First-principles data

Compound & Symmetry & System & Theory & Index of refraction of the film at 234 nm & k (film, λ = 234 nm) \\
\hline
LiMnVO4 & Cmcm & gap: HSE06, wavelength: 234, period: 94, width: 28, height: 142 & r2SCAN+U with the gap of HSE06, with independent particles & 2.58 & 0.99 \\
orthorhombic O20Sn7Ti3 & Cmmm & gap: HSE06, wavelength: 234, period: 94, width: 28, height: 142 & r2SCAN with the gap of HSE06, with independent particles & 3.05 & 0.57 \\